Computed values

Within PET-OMat-S (machine-learned potential), tetragonal GaAl2N3 (No. 119) (uniaxial strain ε = +2.4% along [100]) is found to have an average lattice thermal conductivity at 300 K of 99.86 W m-1 K-1, a lattice thermal conductivity perpendicular to the c axis at 300 K of 116.6 W m-1 K-1 and an orientation-averaged phonon thermal conductivity at 300 K for isotopically pure material of 103.9 W m-1 K-1. tetragonal MgHfCu4Zn2 (No. 123) was studied in r²SCAN, where its crystal density equals 8.678 g/cm^3, its mean distance to the closest neighbouring atom equals 2.626 Å, its unit cell dimension a equals 4.309 Å, its unit cell dimension c equals 6.056 Å and its avg. NN distance at the Cu site (8 neighbors) equals 2.633 Å. Within LDA, hexagonal CsZnAs (No. 194) is found to have a heat of formation of -0.45 eV/atom. Within GW (G0W0 from r²SCAN), tetragonal CaCu2SiS4 (No. 121) (uniaxial strain ε = -0.8% along [100]) is found to have a theoretical lowest direct bandgap of 2.815 eV.